DFT results

Sr$_7$YbIr$_2$O$_{12}$ [R32, No. 155] was studied in r²SCAN, where its sizes of spin moments (with spin-orbit coupling, Yb) equals 0.66 μB, its sizes of spin moments (with spin-orbit coupling, Ir) equals 0.23 μB and its net spin moment (with spin-orbit coupling) equals 1.61 μB per formula unit.
Mg$_4$InGa$_3$ [P4/mmm, No. 123] was studied in r²SCAN, where its interband ε2 (0.5 eV) equals 94, its interband ε2 (0.75 eV) equals 23, its interband ε2 (1 eV) equals 10, its interband ε2 (1.25 eV) equals 5.2, its interband ε2 (1.5 eV) equals 2.9 and its interband ε2 (2 eV) equals 1.2.
Ra3(AsO4)2 [R-3m] was studied in r²SCAN, where its mean Bader charge (Ra) equals 1.69 e, its mean Bader charge (As) equals 2.77 e and its mean Bader charge (O) equals -1.32 e.
In5Br4Cl [R-3m] was studied in r2SCAN+rVV10, where its energy above hull equals 80 meV/atom, its cohesive energy equals 2.76 eV/atom and its density equals 4.49 g/cm³.
Within r2SCAN+rVV10, BiMnSn$_2$Te$_5$ [P2$_1$, No. 4] is found to have a volume of 31.7 Å³ per atom.
TlSnBr$_2$F [P2$_1$/m, No. 11] was studied in r2SCAN+rVV10, where its nearest neighbours (Sn–F) equals 2.05 Å, its nearest neighbours (Tl–F) equals 2.82 Å and its nearest neighbours (Sn–Br) equals 2.94 Å.
CaCrO$_3$ [C2/c, No. 15] was studied in r2SCAN+U shifted to the HSE06 gap, where its refractive index at long wavelengths equals 2.60, its electronic permittivity equals 6.75, its refractive index at 589 nm equals 3.13, its birefringence at long wavelengths equals 0.475, its birefringence at 589 nm equals 1.110 and its onset of direct absorption at 1 per μm equals 2.09 eV.
Within r²SCAN, CrNi$_2$Ir [I$\bar{4}$m2, No. 119] is found to have a net magnetic moment of 0.00 μB per atom.